Computed values

DFT (PBEsol) gives a Ru$_{2}$Y$_{5}$(001) slab [C2/c] (7.1 Å slab) an E$_{vac}$ − E$_{F}$ of 3.3 eV.
PET-OMat-S (machine-learned potential) predicts that a neutral Si vacancy (V$_{Si}$) (site 1 of 2) in TiHfSi$_{2}$O$_{8}$ [I$\bar{4}$m2] (relative to the pure elements, supercell of 36 atoms) has an E$_{form}$ of 13.5 eV.
r2SCAN meta-GGA gives C at the N position (C$_{N}$) (site 3 of 3) in ZrHf$_{4}$N$_{5}$ [C2/m] (substitution level 1/15) (remark: doubtful: it includes the strain energy of another functional's geometry) a substitution energy E$_{sub}$ of 1.1 eV.
DFT (PBE) gives a Sn$_{2}$W(0001) slab [P6$_{2}$22] (12.5 Å slab) an E$_{vac}$ − E$_{F}$ of 4.2 eV.
DFT (PBE) predicts that InNb$_{4}$C$_{3}$ [P6$_{3}$/mmc] (remark: doubtful: it includes the strain energy of another functional's geometry) has a ΔH$_{f}$ of -0.6 eV per atom.
DFT (PBEsol) gives a diindium trioxide(001) slab [C2/c] (5.3 Å slab) a surface energy per unit area of 0.7 J m⁻².
vdW-DF-C09 gives Cl substituting for O (next to 3 Al and 1 Ga) in monoclinic GaAlO3 [C2/m] (16.7% Cl) (remark: doubtful: the k-mesh, or the interpolation on it, may be too coarse) a net magnetic moment of the simulation cell (spin only) of 0.110 μB and a maximum local spin moment of 0.071 μB.
DFT (PBE) gives a neutral In-on-Al antisite in InAlN2 [Pmc21] (32-atom cell) an average nearest-neighbor outward relaxation at the defect site of 0.221 Å and a largest atomic shift in the host crystal of 0.232 Å.